## the reaction Rh(CO)2* → Rh(CO)* + CO* on Al/Rh-terminated RhAl(110) precovered with 5.9 Al(CH3) per nm², 1.01 nm² cell
r²SCAN+rVV10//rev-vdW-DF2 results
remark: the same calculation in rev-vdW-DF2 missed its lab check on clean surfaces' barriers; the saddle has no imaginary mode on a rigid slab
activation barrier from the adsorbed reactant: 0.48 eV
energy of the transition state less that on the clean surface, both relative to the gas: -0.21 eV

## Ta (#229), random distribution of I on the Ta sublattice, c = 3.0/100 per lattice site
DFT-PBEsol results
shortest distance from I to the nearest I: 3.31 Å
shortest distance from I to the nearest Ta: 2.74 Å
shortest distance from Ta to the nearest Ta: 2.74 Å

## amorphous Ga2O3 with one added Ti atom, q = +4 e, averaged over the simulation cells
DFT-r2SCAN results
remark: not checked against measurements; a learned potential made the glass; a lower path may be missing
barrier to migrate 10 Å from its lowest site: 5.12 eV

## amorphous Ga-Zn-O with Ga:Zn = 1:1, O atom (bonded to 1 Ga and 3 Zn; 2.84 Å from the defect) at interstitial H (charge -1; as a hydroxyl; nearest metals Zn at 2.4 Å, Zn at 2.5 Å, Ga at 2.6 Å, Ga at 2.7 Å and Zn at 2.7 Å)
DFT-r2SCAN results
remark: such values missed their lab check; a learned potential made the glass; metals trap two of the electrons; includes a lasting rearrangement of the glass
quadrupole coupling C_Q of ¹⁷O: -2.46 MHz
field-gradient asymmetry η: 0.39

## 4H-SiC, complex of the Si vacancy and a substitutional S impurity at the C site (V_{Si}–S_{C}), at the h site of C and the k site of Si, spin moment 2 μB in charge state 0 and 1 μB in charge state -1
DFT-r2SCAN results
remark: the spin is unsure; such values missed their lab check
relaxation energy (charge 0, from the geometry of charge -1): 0.29 eV
Huang Rhys factor (charge 0, from the geometry of charge -1): 4.4
effective phonon energy (charge 0, along the 0/-1 configuration coordinate): 54 meV
relaxation energy (charge -1, from the geometry of charge 0): 0.27 eV
Huang Rhys factor (charge -1, from the geometry of charge 0): 3.8
effective phonon energy (charge -1, along the 0/-1 configuration coordinate): 58 meV

## wurtzite-type Al0.67Sc0.33N containing 4.17 at.% substitutional arsenic on an anion basis, fully relaxed, one Al32Sc16N46As2 SQS, lowest unconstrained polarization switching pathway found for 48 f.u.
HSE06 on r²SCAN+rVV10 geometries results
computed band gap (at the transition state): 3.18 eV

## SiBr3I + HI → SiBr2I2 + HBr (gas-phase protonolysis)
CCSD(T)//ωB97X-D3(BJ) results
reaction enthalpy at 298 K: 8.9 kJ/mol

## unbroken Si-O bond near the SiO2-on-Si(001) interface, 0.7 Å into the amorphous SiO2 from interface 1, total charge 0, reaction: among the atoms of Si-O + HF, a step that breaks F-H and forms Si-F and O-H
RPBE results
remark: one path at one site in one model; the reactants have a lower arrangement; not checked against measurements
energy of the initial state relative to the neutral site alone and HF in the gas: 0.59 eV

## C (Fd-3m), Se on C's site, net spin 0 μB at charge +2 and 1 μB at charge +1
DD-r²SCAN results
remark: such values missed their lab check
emission width at 0 K (hole capture at charge +1): 0.41 eV

## Si occupying one C site near the interface between (1-100)-oriented 4H-SiC and its SiO2 overlayer, in 4H-SiC, 0.7 Å from interface 1, site coordinated by 4 Si
HISS results
remark: one site in one model; shallow levels aren't counted; includes a wider rearrangement of the stack; a charge may be bound only by the small cell
stable charge with the Fermi level at the VBM of 4H-SiC: 2 e
stable charge with the Fermi level at the CBM of 4H-SiC: 0.00 e

## corundum (Al2O3), W at an interstitial site (W_{i}), total spin moment of 0 μB in the +4 charge state and 1 μB in the +3 charge state
HISS results
remark: the same atoms are lower as another defect; one charge is never the lowest (negative U); the spin is unsure; a lower electronic state was found; it has rearranged away from the named sites
mass-weighted displacement ΔQ between the charge states (+4/+3): 2.35 amu^½ Å
largest displacement of an atom between the charge states (+4/+3): 0.17 Å

## initially clean Al(110) surface with O at a coverage of 1.1 × 10¹⁴ cm⁻², recoil ejection of O from the surface, outermost O atom with 3 O-Al bonds to the surface, 9.075 eV recoil along the outward surface normal, 0.90 nm² cell, 0 K, single trajectory
r²SCAN molecular dynamics results
rise of the O (at 64.16 fs): 3.57 Å
rise of the O (at 82.97 fs): 4.05 Å

## GaN, complex of a substitutional Mn impurity at the Ga site and a substitutional Al impurity at the Ga site (Mn_{Ga}–Al_{Ga}), charge 0, spin 2, about Cs symmetry, nucleus: Al with 4 N at 1.87 to 1.90 Å, part of the defect, 3.2 Å from the atom with the most spin
DFT-HSE06 results
remark: the isotropic part lacks core polarization
principal ²⁷Al hyperfine value (smallest in size): 2.03 MHz
principal ²⁷Al hyperfine value (middle in size): 2.46 MHz
principal ²⁷Al hyperfine value (largest in size): 3.99 MHz

## monoclinic HfO2 (P21/c), F on O's site next to Sc on Hf's site, charge +1, spin 1/2, on the O site with 3 Hf at a mean 2.08 Å, about C1 symmetry, nucleus: O with 3 Hf at 2.04 to 2.15 Å, 2.71 Å from the atom with the most spin
DFT-HSE06 results
net p spin on the atom (in its PAW sphere): 0.047 electrons

## Si, complex of a Si vacancy and substitutional Bi (V_{Si}–Bi_{Si}), charge -1, spin 1, about C3v symmetry, nucleus: Si with 3 Si at 2.34 to 2.36 Å, with the most spin, mean of 3 alike
DD-PBE0 on HSE06 geometries results
remark: the isotropic part lacks core polarization
isotropic ²⁹Si hyperfine coupling a: -150 MHz
axial ²⁹Si hyperfine coupling b (A∥ = a + 2b): -16.8 MHz

## InGaZnO4 (#10), complex of a substitutional Sn impurity at the In site and a substitutional N impurity at the O site (Sn_{In}–N_{O}), ordered cation sublattice, In site [6 O, avg. 2.19 Å] and O site [1 Ga + 3 In, avg. 2.15 Å], net moment 1 μB (charge +3) and 2 μB (charge +2), charge +2 in a metastable configuration
DD-r²SCAN results
remark: it has rearranged away from the named sites; one charge is never the lowest (negative U); the pair isn't bound at some charges; such values missed their lab check
vertical photoionization energy (electron release from charge +2): 2.25 eV
vertical emission energy if radiative (hole capture at charge +2): 1.84 eV

## monoclinic ZrO2 (#14), substitutional Pt impurity at the Zr site (Pt_{Zr}), μ_tot(q = -3) = 1 μB, μ_tot(q = -4) = 0 μB, q = -4 in a metastable atomic configuration
DD-r²SCAN results
remark: one charge is never the lowest (negative U); it has rearranged away from the named sites; a lower electronic state was found; the host also self-traps holes; such values missed their lab check
vertical emission energy if radiative (hole capture at charge -4): 3.50 eV

## O diffusion along the Σ3 (112)[1-10] symmetric tilt grain boundary in bcc Mo
DFT-PBEsol results
remark: the same calculation in r2SCAN missed its lab check; the path in the bulk is nearly flat, and its top is unsure
activation energy in the easiest direction minus the bulk's: 0.91 eV
activation energy in the easiest direction minus the bulk's, plus the segregation energy: -0.61 eV

## InAl3As4 (P-43m), Hf on In's site, an ordered alloy, with the pure elements as reservoirs
r²SCAN with HSE06 band edges results
remark: not checked against measurements
formation energy with Fermi level in mid gap: 0.34 eV
most stable charge with Fermi level in mid gap: 1 e

## vapor-phase SiHCl insertion into a bond of AlF3 producing Al(SiHClF)F2
ωB97X-D3(BJ) results
activation entropy at 298 K and 1 bar (from separated reactants, singlet path): -149.0 J/(mol K)
zero-point contribution to the activation enthalpy (from separated reactants, singlet path): 5.8 kJ/mol

## MoO2Cl2 on the clean WC(0001) surface, W-terminated, coverage 1.14 per nm², reacted: split into MoCl (on W), 2 × O (on W) and Cl (on W), 2 Mo-O and 1 Mo-Cl bonds opened
r²SCAN+rVV10 results
remark: this method missed its lab check; other products may be lower
reactive adsorption energy from the gas (negative if exothermic): -6.67 eV

## NiCp(NO) adsorbed on Si-terminated NiSi2(111) precovered with 15.6 Si per nm², slab area 1.15 × 10⁻¹⁴ cm² per cell
r²SCAN+rVV10//rev-vdW-DF2 results
remark: the same calculation in rev-vdW-DF2 missed its lab check on clean surfaces; the surface itself rearranges
adsorption energy (negative if bound): -1.58 eV
change in adsorption energy from the clean surface (positive if weaker): 0.26 eV

## Sb_Si near the Si4O5N2/Si(001) interface, 1.2 Å into the amorphous Si4O5N2 from interface 2, at a site bonded to 1 N + 3 O, Fermi level at the VBM of Si, against rhombohedral Sb and Si
HISS results
remark: one site in one model; not converged with the cell's size; not checked against measurements
formation energy (charge +1): 4.16 eV
formation energy (charge 0): 5.28 eV

## amorphous In-Zn-O with In:Zn = 1:2, Zn atom (neighbours O at 1.97, 1.98 and 1.99 Å; H at 1.63 Å; nearest metal Zn at 2.85 Å; 1.63 Å from the defect) at an O vacancy holding one H (charge -1; as H on metal; the missing O was bonded to 5 Zn; nearest metals Zn at 1.8 Å, Zn at 1.9 Å, Zn at 2.1 Å, Zn at 2.2 Å and Zn at 2.3 Å)
r²SCAN ΔSCF results
remark: not checked against measurements; a learned potential made the glass; it may ionize in a larger cell; metals trap two of the electrons, and in HSE06 such forms are almost never as stable as charge +1; without the cell's charged background, about 0.2 eV higher per unit of positive charge
core-level Zn 2p binding-energy shift (relative to its element's mean in the defect-free film): 0.12 eV